First-principles data

Task: estimate the DFT-HSE06 result for Ag3InGa2S6 in C2/m (remark: doubtful: it includes the strain energy of another functional's geometry).
Answer: ΔH_mix relative to AgGaS2 (R-3m) and AgInS2 (R-3m) 8.107 meV per atom